{"formula": "amorphous indium gallium oxide with an atomic In:Ga ratio of 2:1", "case": "O atom (bonded to 2 In and 1 Ga at 1.82 to 2.07 Å), sample 4, generated by quenching, no defect introduced", "xc": "HSE06 on r2SCAN geometries", "remark": "such values missed their lab check; a learned potential made the glass", "quadrupole coupling C_Q of ¹⁷O [MHz]": 5.32}
{"formula": "a-InGaZnO (In:Ga:Zn = 2:3:1)", "case": "O atom (bonded to 1 In and 2 Ga; 3.67 Å from the defect) at interstitial H (charge -1; as a hydroxyl; nearest metals Ga at 2.4 Å, Ga at 2.8 Å, Zn at 2.8 Å, In at 2.9 Å and In at 3.1 Å)", "xc": "r2SCAN", "remark": "such values missed their lab check; a learned potential made the glass; it may ionize in a larger cell; metals trap two of the electrons, and in HSE06 such forms are almost never as stable as charge +1; includes a lasting rearrangement of the glass", "quadrupole coupling C_Q of ¹⁷O [MHz]": 5.20, "field-gradient asymmetry η": 0.39}
{"formula": "a-InGaZnO (In:Ga:Zn = 1:4:1)", "case": "O atom (bonded to 1 In, 1 Ga and 2 Zn; 2.94 Å from the defect) at an O vacancy holding one H (charge +1; as H on metal; the missing O was bonded to 1 In, 1 Ga and 1 Zn; nearest metals Ga at 1.9 Å, In at 2.1 Å, Zn at 2.2 Å, Ga at 3.5 Å and Zn at 3.6 Å)", "xc": "LAK on r2SCAN geometries", "remark": "such values missed their lab check; a learned potential made the glass; the sign means little, as η is near 1", "quadrupole coupling C_Q of ¹⁷O [MHz]": -1.86}
{"formula": "amorphous indium zinc oxide with an atomic In:Zn ratio of 5:1", "case": "O atom (bonded to 3 In and 1 Zn at 2.00 to 2.43 Å), sample 4, generated by quenching, no defect introduced", "xc": "r2SCAN", "remark": "such values missed their lab check; a learned potential made the glass", "quadrupole coupling C_Q of ¹⁷O [MHz]": 5.57, "field-gradient asymmetry η": 0.03}